[PBEsol] Si: the Si(001) surface with 1 B and 2 Ga added, structure a37ada: energy relative to the initial configuration = -0.39 eV
[PBEsol] HfO2: monoclinic HfO2 with 2 F and 1 Ti added, and 1 Hf and 1 O removed, structure a39395: energy relative to the initial configuration = -0.95 eV
[DFT (r2SCAN)] SiC: 4H-SiC with 1 B and 1 N added, and 1 C removed, structure 15399e: energy relative to the initial configuration = -3.89 eV